DFT results

## substitutional Br at a top-layer Co site of the Co/Si-terminated CoSi2(110) surface, structural relaxation displaces bromine from the site
rev-vdW-DF2 results
Δz of Br from the topmost clean-surface atoms (positive outward): 1.63 Å
Δr(Br) relative to the lattice site: 2.20 Å
Br–Si nearest-neighbour distance: 2.42 Å
Br Bader charge: -0.55 e
largest shift in a host atom's position: 0.46 Å

## Br in place of one Pd atom 3.9 Å below the Pd(100) surface
rev-vdW-DF2 results
Δz of Br from the topmost clean-surface atoms (positive outward): -3.74 Å
Δr(Br) relative to the lattice site: 0.15 Å
Br–Pd nearest-neighbour distance: 2.74 Å
Br Bader charge: -0.07 e
largest shift in a host atom's position: 0.10 Å

## one bromine atom incorporated on the aluminum sublattice of Al3Sc at 2.5 Å below the Al/Sc-terminated (111) face
rev-vdW-DF2 results
remark: metastable, as the impurity lies over 1 eV lower away from the site
Δz of Br from the topmost clean-surface atoms (positive outward): -2.27 Å
Δr(Br) relative to the lattice site: 0.36 Å
Br–Sc nearest-neighbour distance: 2.68 Å
Br–Al nearest-neighbour distance: 2.88 Å
Br Bader charge: -0.96 e
largest shift in a host atom's position: 0.37 Å

## Br_Ta in TaSi2(10-12) (Si-terminated, site depth 4.2 Å), structural relaxation displaces bromine from the site
rev-vdW-DF2 results
remark: a host atom moved far off its site
Δz of Br from the topmost clean-surface atoms (positive outward): -3.19 Å
Δr(Br) relative to the lattice site: 1.12 Å
Br–Si nearest-neighbour distance: 2.51 Å
Br–Ta nearest-neighbour distance: 2.70 Å
Br Bader charge: -0.58 e
largest shift in a host atom's position: 1.41 Å

## substitutional Br at a lattice site 4.6 Å below the stepped Ir(211) surface
rev-vdW-DF2 results
Δz of Br from the topmost clean-surface atoms (positive outward): -4.29 Å
Δr(Br) relative to the lattice site: 0.30 Å
Br–Ir nearest-neighbour distance: 2.55 Å
Br Bader charge: 0.04 e
largest shift in a host atom's position: 0.10 Å

## bromine incorporated substitutionally at one lattice site 2.0 Å into ferromagnetic nickel from its (111) surface
rev-vdW-DF2 results
Δz of Br from the topmost clean-surface atoms (positive outward): -2.02 Å
Δr(Br) relative to the lattice site: 0.03 Å
Br–Ni nearest-neighbour distance: 2.49 Å
Br Bader charge: -0.24 e
change in the slab's magnetic moment: -1.5 μB
largest shift in a host atom's position: 0.19 Å

## Br in place of one Al atom 4.0 Å below the Al-terminated Al3Ta(110) surface
rev-vdW-DF2 results
Δz of Br from the topmost clean-surface atoms (positive outward): -3.87 Å
Δr(Br) relative to the lattice site: 0.10 Å
Br–Ta nearest-neighbour distance: 2.61 Å
Br–Al nearest-neighbour distance: 2.92 Å
Br Bader charge: -0.91 e
largest shift in a host atom's position: 0.10 Å

## Br_Rh in RhSi(011) (structure type MnP, Si termination, depth 0.5 Å), lattice constants ordered b < a < c, bromine displaced from the site upon relaxation
rev-vdW-DF2 results
remark: metastable, as the impurity lies lower away from the site
Δz of Br from the topmost clean-surface atoms (positive outward): 1.34 Å
Δr(Br) relative to the lattice site: 2.20 Å
Br–Si nearest-neighbour distance: 2.59 Å
Br–Rh nearest-neighbour distance: 2.69 Å
Br Bader charge: -0.45 e
largest shift in a host atom's position: 0.35 Å

## substitutional Br at a top-layer Si site of the Si-terminated IrSi(011) surface, lattice constants ordered b < a < c, bromine displaced from the site upon relaxation
rev-vdW-DF2 results
Δz of Br from the topmost clean-surface atoms (positive outward): 1.15 Å
Δr(Br) relative to the lattice site: 1.87 Å
Br–Ir nearest-neighbour distance: 2.52 Å
Br Bader charge: -0.26 e
largest shift in a host atom's position: 0.30 Å

## N-terminated ε-TaN(10-11) with one Ta atom 3.3 Å below the surface replaced by Br
rev-vdW-DF2 results
Δz of Br from the topmost clean-surface atoms (positive outward): -2.74 Å
Δr(Br) relative to the lattice site: 0.67 Å
Br–N nearest-neighbour distance: 2.40 Å
Br–Ta nearest-neighbour distance: 2.43 Å
Br Bader charge: -0.32 e
largest shift in a host atom's position: 0.36 Å

## Br-doped Mo(110) (one substitutional dopant, site 4.4 Å below the surface)
rev-vdW-DF2 results
Δz of Br from the topmost clean-surface atoms (positive outward): -4.54 Å
Δr(Br) relative to the lattice site: 0.17 Å
Br–Mo nearest-neighbour distance: 2.61 Å
Br Bader charge: -0.62 e
largest shift in a host atom's position: 0.08 Å

## Br substituting for one Si atom at a depth of 4.4 Å in Co/Si-terminated CoSi(100)
rev-vdW-DF2 results
Δz of Br from the topmost clean-surface atoms (positive outward): -4.38 Å
Δr(Br) relative to the lattice site: 0.06 Å
Br–Co nearest-neighbour distance: 2.34 Å
Br–Si nearest-neighbour distance: 2.80 Å
Br Bader charge: -0.30 e
largest shift in a host atom's position: 0.18 Å